DFT results

When a sheet of Ga2Si2P3Br3 is calculated with HSE06, the average nearest-neighbor distance ⟨dNN⟩ is 2.234 Å, the vertical distance between the top and bottom atoms is 4.018 Å, the lattice parameter a is 6.511 Å and the ⟨dNN⟩ (Ga site, 3-fold coordination) is 2.291 Å.
When gamma-molybdenum monocarbide (P6̄m2) (+1.5% biaxial strain in the (0001) plane, other dimensions held) is calculated with r²SCAN, the average nearest-neighbor distance ⟨dNN⟩ is 2.212 Å, the minimum distance from Mo to its nearest neighbors is 2.212 Å and the d_max from Mo to its first coordination shell is 2.212 Å.
When ScMnCl₅ (C2/c) (spins 90° spiral) is calculated with PBEsol, the average nearest-neighbor distance ⟨dNN⟩ is 2.364 Å.
We ran r²SCAN on HfCo₄Ge₆ (I4̄2m) (+1% uniaxial strain along [110], other dimensions held) and found that its average nearest-neighbor distance ⟨dNN⟩ is 2.345 Å, its minimum distance from Hf to its nearest neighbors is 2.784 Å and its d_max from Hf to its first coordination shell is 3.473 Å.
We ran r2SCAN+rVV10 on PdS₆Br₂ (P1̄) (+1% uniaxial strain along [001], other dimensions held) and found that its average nearest-neighbor distance ⟨dNN⟩ is 2.178 Å, its minimum distance from S to its nearest neighbors is 2.041 Å and its d_max from S to its first coordination shell is 2.300 Å.
When Ba₃Bi₂O₇ (I4/mmm) (+3% biaxial strain in the (001) plane, other dimensions held) is calculated with r²SCAN, the average nearest-neighbor distance ⟨dNN⟩ is 2.359 Å, the minimum distance from Ba to its nearest neighbors is 2.567 Å and the d_max from Ba to its first coordination shell is 3.189 Å.
When BaTeF₆ (C2) is calculated with PBEsol (remark: doubtful), the average nearest-neighbor distance ⟨dNN⟩ is 2.124 Å.
When Ca₂CoZnO₆ (C2/m) (on the lattice of Ca2IrZnO6) is calculated with r²SCAN, the average nearest-neighbor distance ⟨dNN⟩ is 1.996 Å and the ⟨dNN⟩ (Co site, 6-fold coordination) is 1.876 Å.
We ran PBEsol on Fe₂Pt₃Pd₇ (C2/m) (+5.4% shear strain between [010] and [100]) and found that its average nearest-neighbor distance ⟨dNN⟩ is 2.654 Å, its minimum distance from Pt to its nearest neighbors is 2.643 Å and its d_max from Pt to its first coordination shell is 2.828 Å.
When Zr₂SSe₃ (P1̄) (on the lattice of Sn2SSe3) is calculated with r2SCAN+D3(BJ), the average nearest-neighbor distance ⟨dNN⟩ is 2.624 Å and the ⟨dNN⟩ (Zr site, 6-fold coordination) is 2.664 Å.
We ran r2SCAN+D3(BJ) on WMo₃S₆Se₂ (Imm2) (+3.6% shear strain between [001] and [100]) and found that its average nearest-neighbor distance ⟨dNN⟩ is 2.410 Å, its minimum distance from S to its nearest neighbors is 2.387 Å and its d_max from S to its first coordination shell is 2.424 Å.
When L10 TiRh (+3% uniaxial strain along [001], other dimensions held) is calculated with r²SCAN, the average nearest-neighbor distance ⟨dNN⟩ is 2.721 Å, the minimum distance from Rh to its nearest neighbors is 2.721 Å and the d_max from Rh to its first coordination shell is 2.950 Å.